First-principles data

Ir(111) slab with a p(2×2) array of O adatoms in threefold fcc positions (¼ monolayer), surface Ir atom (bonded to 9 Ir, and to Ti and I of the adsorbate; 1.2 Å below the adsorbate-free surface's top heavy atom; one of 2 alike) beside intact adsorbed TiI4, coverage 0.98 per nm² / PBEsol ΔSCF on r²SCAN+rVV10 geometries (remark: its lab check passed, but had no case like this; at best metastable, as a reacted form is lower; a bond of the surface opens) / Ir 4f7/2 binding energy (referenced to the Fermi level, calibrated to one measured line) 60.42 eV / ΔEB(Ir 4f7/2) relative to the substrate line -0.39 eV